trigonal Au<sub>2</sub>NaClBr<sub>2</sub> (space group P3m1), under an applied pressure of 0.5 GPa by DFT-PBE (remark: without LO-TO splitting) → ω<sub>max</sub>(Γ) 153 cm⁻¹
La2Ru2I (space group P63/mmc) by DFT-PBE → lattice parameter along the a axis 4.338 Å, cell parameter along the c axis 17.94 Å, crystal density 6.891 g/cm3, nearest-neighbor distance averaged over all atoms 2.973 Å
GaVGe2 (space group R3m) by DFT (LDA) (remark: doubtful: it includes the strain energy of another functional's geometry) → enthalpy of formation 0.17 eV per atom
monoclinic WMoS<sub>3</sub>Se (space group Cm) by DFT (LDA) → computed energy gap 0.68 eV